Computed values

1. 4H-SiC, Si–F defect pair (Si_C–F_i), 4H polytype, charge 0, spin 1/2, on the hexagonal site of C, about Cs symmetry, nucleus: Si with 4 C at 1.88 to 1.89 Å, 4.84 Å from the atom with the most spin: HSE06 (remark: this charge is never the stable one) spin-up minus spin-down electron count in the atom's Voronoi cell 0.017 electrons, PAW-sphere s spin population of the atom 0.002 electrons, spin-up minus spin-down p occupation in the atom's PAW sphere 0.007 electrons, d-projected spin magnetization within the atom's PAW sphere 0.004 electrons
2. monoclinic HfO2 (P21/c), In on Hf's site next to interstitial Cu, charge -1, spin 1/2, about C1 symmetry, nucleus: Hf with 7 O at 2.04 to 2.28 Å, 4.36 Å from the atom with the most spin: PBEsol on HSE06 geometries (remark: this charge is never the stable one) spin-up minus spin-down electron count in the atom's Voronoi cell 0.022 electrons
3. zinc-blende GaAs (F-43m), Se on As's site next to interstitial H, charge +1, spin 1/2, about C3v symmetry, nucleus: Se with 1 H at 1.76 Å and 3 Ga at 2.52 to 2.53 Å, part of the defect and with the most spin: r2SCAN on HSE06 geometries (remark: this charge is never the stable one) spin-up minus spin-down electron count in the atom's Voronoi cell 0.359 electrons
4. hexagonal La2O3 (P-3m1), F on O's site next to Si on La's site, charge +1, spin 1/2, on the O site with 6 La at a mean 2.73 Å, about C1 symmetry, nucleus: La with 7 O at 2.40 to 2.86 Å, 3.8 Å from the atom with the most spin: HSE06 (remark: this charge is never the stable one; the cell is far too small for this state) spin-up minus spin-down electron count in the atom's Voronoi cell 0.126 electrons, PAW-sphere s spin population of the atom 0.001 electrons, spin-up minus spin-down p occupation in the atom's PAW sphere 0.006 electrons, d-projected spin magnetization within the atom's PAW sphere 0.047 electrons, atomic f spin population ρ_f (PAW sphere) 0.010 electrons
5. zinc-blende SiGe (F-43m), Sn on Ge's site next to a vacancy of Si, an ordered alloy, charge -1, spin 1/2, about Cs symmetry, nucleus: Si with 3 Ge at 2.39 to 2.45 Å and 1 Sn at 2.73 Å, 4.25 Å from the atom with the most spin: r2SCAN on HSE06 geometries (remark: sensitive to the k-mesh) spin-up minus spin-down electron count in the atom's Voronoi cell -0.028 electrons
6. AlN, Mo substituting for Al (Mo_Al), charge -1, spin 2, about C1 symmetry, nucleus: Mo with 4 N at 2.11 to 2.18 Å, part of the defect and with the most spin: HSE06 spin-up minus spin-down electron count in the atom's Voronoi cell 2.869 electrons, PAW-sphere s spin population of the atom 0.013 electrons, spin-up minus spin-down p occupation in the atom's PAW sphere 0.028 electrons, d-projected spin magnetization within the atom's PAW sphere 2.261 electrons, atomic f spin population ρ_f (PAW sphere) 0.001 electrons
7. diamond (C), substitutional Ag (Ag_C), charge +2, spin 1/2, about C3v symmetry, nucleus: Ag with 12 C at 1.89 to 2.56 Å, part of the defect, 1.89 Å from the atom with the most spin: PBEsol on HSE06 geometries spin-up minus spin-down electron count in the atom's Voronoi cell 0.140 electrons
8. Si, Bi-vacancy complex (Bi_Si–V_Si), charge 0, spin 1/2, about Cs symmetry, nucleus: Si with 3 Si at 2.34 to 2.36 Å, with the most spin, mean of 2 alike: r2SCAN on HSE06 geometries (remark: the ground state is unsure; may be spin-contaminated) spin-up minus spin-down electron count in the atom's Voronoi cell 0.442 electrons
9. baddeleyite (ZrO2), Sc–Ta defect pair (Sc_Zr–Ta_Zr), charge -1, spin 1/2, about C1 symmetry, nucleus: Ta with 7 O at 2.02 to 2.24 Å, part of the defect and with the most spin: HSE06 spin-up minus spin-down electron count in the atom's Voronoi cell 0.655 electrons, PAW-sphere s spin population of the atom 0.078 electrons, spin-up minus spin-down p occupation in the atom's PAW sphere 0.001 electrons, d-projected spin magnetization within the atom's PAW sphere 0.650 electrons, atomic f spin population ρ_f (PAW sphere) 0.001 electrons
10. β-Si3N4 (P63/m), B–Hf defect pair (B_Si–Hf_Si), charge 0, spin 1/2, about Cs symmetry, nucleus: Si with 4 N at 1.73 to 1.75 Å, 3.31 Å from the atom with the most spin, mean of 2 alike: HSE06 spin-up minus spin-down electron count in the atom's Voronoi cell 0.000 electrons, spin-up minus spin-down p occupation in the atom's PAW sphere -0.001 electrons, d-projected spin magnetization within the atom's PAW sphere 0.001 electrons
11. rutile SnO2 (P42/mnm), In on Sn's site next to Sb on Sn's site, charge +1, spin 1/2, about Cs symmetry, nucleus: Sn with 6 O at 2.04 to 2.12 Å, 4.88 Å from the atom with the most spin, mean of 2 alike: HSE06 spin-up minus spin-down electron count in the atom's Voronoi cell 0.000 electrons
12. HfZrO4 (Pc), Mg on Hf's site next to Si on Hf's site, polar orthorhombic phase, Hf and Zr in alternate (001) planes, charge -1, spin 1/2, about C1 symmetry, nucleus: Si with 4 O at 1.60 to 1.69 Å and 1 Zr at 2.94 Å, part of the defect, 3.24 Å from the atom with the most spin: r2SCAN on HSE06 geometries (remark: this charge is never the stable one) spin-up minus spin-down electron count in the atom's Voronoi cell -0.001 electrons
13. GaP, Cd–Cd defect pair (Cd_Ga–Cd_Ga), charge -1, spin 1/2, about C2v symmetry, nucleus: P with 4 Ga at 2.35 to 2.36 Å, 6.61 Å from the atom with the most spin, mean of 4 alike: HSE06 spin-up minus spin-down electron count in the atom's Voronoi cell 0.012 electrons, spin-up minus spin-down p occupation in the atom's PAW sphere 0.008 electrons
14. cubic Y2O3, N–H defect pair (N_O–H_i), charge +1, spin 1/2, about C1 symmetry, nucleus: Y with 5 O at 2.19 to 2.29 Å, 1 H at 2.43 Å and 1 N at 2.44 Å, 2.44 Å from the atom with the most spin: HSE06 (remark: this charge is never the stable one) spin-up minus spin-down electron count in the atom's Voronoi cell 0.027 electrons, PAW-sphere s spin population of the atom 0.002 electrons, spin-up minus spin-down p occupation in the atom's PAW sphere 0.035 electrons, d-projected spin magnetization within the atom's PAW sphere 0.017 electrons, atomic f spin population ρ_f (PAW sphere) 0.008 electrons
15. HfSiO4 (I41/amd), Fe substituting for Hf (Fe_Hf), charge 0, spin 3, about C1 symmetry, nucleus: Hf with 8 O at 2.07 to 2.29 Å, 3.83 Å from the atom with the most spin: DD-PBE0 on HSE06 geometries (remark: the ground state is unsure) spin-up minus spin-down electron count in the atom's Voronoi cell -0.011 electrons
16. α-Al2O3, interstitial Rh atom (Rh_i), charge +1, spin 1, about S6 symmetry, nucleus: Rh with 6 O at 2.15 Å and 2 Al at 2.24 Å, part of the defect and with the most spin: HSE06 spin-up minus spin-down electron count in the atom's Voronoi cell 1.511 electrons, PAW-sphere s spin population of the atom -0.001 electrons, spin-up minus spin-down p occupation in the atom's PAW sphere -0.006 electrons, d-projected spin magnetization within the atom's PAW sphere 1.527 electrons
17. c-In2O3, vanadium substituting for In, charge +1, spin 1/2, on the In site with 6 O at a mean 2.19 Å, about C2 symmetry, nucleus: V with 6 O at 1.88 to 2.19 Å, part of the defect and with the most spin: r2SCAN on HSE06 geometries spin-up minus spin-down electron count in the atom's Voronoi cell 1.000 electrons
18. Ge, substitutional Cr (Cr_Ge), at the measured lattice, charge -1, spin 3/2, about C3v symmetry, nucleus: Ge with 3 Ge at 2.42 to 2.46 Å and 1 Cr at 2.46 Å, 2.46 Å from the atom with the most spin, mean of 3 alike: r2SCAN on HSE06 geometries (remark: may be spin-contaminated; sensitive to the k-mesh) spin-up minus spin-down electron count in the atom's Voronoi cell -0.103 electrons
19. rutile TiO2, Cr substituting for Ti (Cr_Ti), charge +1, spin 1/2, about C1 symmetry, nucleus: Ti with 6 O at 1.92 to 2.00 Å, 2.96 Å from the atom with the most spin: r2SCAN on HSE06 geometries spin-up minus spin-down electron count in the atom's Voronoi cell 0.007 electrons
20. beta-Ga2O3 (C2/m), Be–Si defect pair (Be_Ga–Si_Ga), charge +1, spin 1/2, on the Ga site with 4 O at a mean 1.84 Å and the Ga site with 4 O at a mean 1.84 Å, about Cs symmetry, nucleus: Si with 4 O at 1.64 to 1.65 Å, part of the defect, 3.22 Å from the atom with the most spin: PBEsol on HSE06 geometries spin-up minus spin-down electron count in the atom's Voronoi cell -0.001 electrons
21. InP, Ge substituting for P (Ge_P), charge 0, spin 1/2, about C1 symmetry, nucleus: P with 4 In at 2.56 to 2.59 Å, 4.11 Å from the atom with the most spin: r2SCAN on HSE06 geometries (remark: sensitive to the k-mesh) spin-up minus spin-down electron count in the atom's Voronoi cell 0.069 electrons